According to r²SCAN+D3(BJ)-ATM, Bi substituting for S in CuCNS [P63mc] (1 in 8) has a ΔE_sub of 2.49 eV.
According to DFT-PBEsol, indium substituting for tin (site 7 of 8) in monoclinic ordered Sn0.5Ge0.1875Si0.3125 [Pm] (on 1 of 16 sublattice sites) has a ΔE_sub of 0.14 eV.
At the r²SCAN+rVV10 level, gallium substituting for chromium (4-fold site) in cubic C6Cr23 [Fm-3m] (on 1 of 23 sublattice sites) shows a ΔE_sub of 0.26 eV.
According to DFT-r2SCAN, mercury substituting for indium (site 1 of 2) in rhombohedral Al5As7In2 [R3m] (on 1 of 6 sublattice sites) has a ΔE_sub of 1.49 eV.